Experimentally, Al2Cu3 (phase not stated) has a formation enthalpy of -26.2 kcal/mol, or -0.227 eV/atom (298 K). PET-OMat-S (machine-learned potential) gives Al2Cu3 (R-3m) an energy of formation of -0.03 eV per atom.